According to r2SCAN on PBEsol geometries, a random distribution of Cl on the Ni sublattice of NiAl (Pm-3m, #221) (6% of Ni sites, equivalent to 2.8 per 100 total lattice sites) has a density of states at the Fermi level of 0.36 states/(eV atom). At the RPBE on rescaled r2SCAN geometries level, a free-standing 0.79 nm diameter [110] nanowire of TaC (Fm-3m) (14 atoms per repeat, as Ta7C7) (remark: functionals differ widely on its moments) shows a density of states at the Fermi level of 0.677 states/(eV atom). At the RPBE on rescaled r2SCAN geometries level, an unsupported (101) film with a thickness of 1.12 nm, made of CuAl2 (I4/mcm, #140) (18 atomic planes, both surfaces ending in Al 0.34 Å above the adjacent Cu plane as cut, ordered Cl overlayer adsorbed on the upper surface at a coverage of 4.3 atoms nm⁻²) shows a DOS at E_F per conductor atom of 0.325 states/(eV atom). According to DFT-PBEsol, a random distribution of Rh on the Ir sublattice of Ir (Fm-3m, #225) (5.8 defects per 100 lattice sites) has a density of states at the Fermi level of 0.88 states/(eV atom). According to DFT-PBEsol, a random distribution of Cu on the Al sublattice of Al3Sc (Pm-3m, #221) (16% of Al sites, equivalent to 12.0 per 100 total lattice sites) has a density of states at the Fermi level of 0.35 states/(eV atom). According to RPBE on rescaled r2SCAN geometries, a free-standing 2.29 nm diameter [110] nanowire of Ag (Fm-3m) (69 atoms per repeat) has a density of states at the Fermi level of 0.338 states/(eV atom). At the r2SCAN on PBEsol geometries level, a random distribution of F on the Si sublattice of TiSi2 (Fddd, #70) (18% of Si sites, equivalent to 11.9 per 100 total lattice sites) (remark: the lattice partly rebuilt itself on relaxing) shows a density of states at the Fermi level of 0.44 states/(eV atom). According to DFT-r2SCAN, an unsupported (10-11) film with a thickness of 2.9 nm, made of Ti (P63/mmc, #194) (26 atomic layers thick, outermost Ti layer on each side 0.37 Å from the subsurface layer before relaxation) (remark: magnetic here, unlike the bulk, perhaps spuriously; functionals differ widely on its moments) has a density of states at the Fermi level of 0.704 states/(eV atom).